single Mn adatom on bare CoSi2(111), ending in a Si-Co-Si trilayer
functional: r2SCAN+rVV10
shortest distance to an Si atom at the most stable adsorption site: 2.44 Å
height h at the preferred adsorption site, above the top atom of the clean surface: 0.90 Å
net Bader charge at the lowest-energy adsorption site: 0.69 e
size of the adatom's Hirshfeld spin moment at its lowest-energy binding site: 3.88 Bohr magnetons

one Mn atom adsorbed on bare NiSi(010) (Pnma, b < a and b < c)
functional: r2SCAN+rVV10
remark: the thin slab distorts; the surface is metastable, as it has a lower form
shortest distance to an Si atom at the most stable adsorption site: 2.42 Å
height h at the preferred adsorption site, above the top atom of the clean surface: 0.89 Å
net Bader charge at the lowest-energy adsorption site: 0.66 e
size of the adatom's Hirshfeld spin moment at its lowest-energy binding site: 4.10 Bohr magnetons